Simulation summary

| compound | symmetry | system | functional | remark | result |
|---|---|---|---|---|---|
| niobium subnitride | P$\bar{3}$1m, No. 162 | Pt in solid solution, Δμ$_i$ ≤ 0 and vacancy E$_f$ ≥ 0 as the only bounds on the rich limits, no limits from other compounds | r2SCAN meta-GGA | this method missed its lab check | equilibrium activation energy of diffusion by Nb vacancies, from its most stable site (Nb-rich) 5.78 eV; equilibrium activation energy of diffusion by Nb vacancies, from its most stable site (N-rich) 4.20 eV |
| niobium(IV) carbide | Fm$\bar{3}$m, No. 225 | Rh in solid solution, Δμ$_i$ ≤ 0 and vacancy E$_f$ ≥ 0 as the only bounds on the rich limits, no limits from other compounds | optB86b-vdW on r2SCAN geometries | the same calculation in r2SCAN missed its lab check; this route is in doubt | equilibrium activation energy of diffusion by Nb vacancies, from its most stable site (Nb-rich) 7.73 eV; equilibrium activation energy of diffusion by C vacancies, from its most stable site (Nb-rich) 3.55 eV; equilibrium activation energy of diffusion by Nb vacancies, from its most stable site (C-rich) 7.61 eV; equilibrium activation energy of diffusion by C vacancies, from its most stable site (C-rich) 3.93 eV |
| NbN | P-6m2 | dissolved In, rich limits set by the pure elements or spontaneous vacancies, ignoring other compounds | RPBE on r2SCAN geometries | the same calculation in r2SCAN missed its lab check | equilibrium activation energy of diffusion by Nb vacancies, from its most stable site (Nb-rich) 5.55 eV; equilibrium activation energy of diffusion by N vacancies, from its most stable site (Nb-rich) 8.80 eV; equilibrium activation energy of diffusion by Nb vacancies, from its most stable site (N-rich) 3.64 eV; equilibrium activation energy of diffusion by N vacancies, from its most stable site (N-rich) 14.53 eV |
| Nb$_4$N$_3$ | I4/mmm, No. 139 | Au in solid solution, Δμ$_i$ ≤ 0 and vacancy E$_f$ ≥ 0 as the only bounds on the rich limits, no limits from other compounds | optB86b-vdW on r2SCAN geometries | the same calculation in r2SCAN missed its lab check; this route is in doubt | equilibrium activation energy of diffusion by Nb vacancies, from its most stable site (Nb-rich) 5.10 eV; equilibrium activation energy of diffusion by Nb vacancies, from its most stable site (N-rich) 3.09 eV |